Simulation summary

PBEsol gives NiAgCu12Ge2 in Imm2 (-2.4% biaxial strain in the (001) plane) a calculated bandgap of 0.0 eV.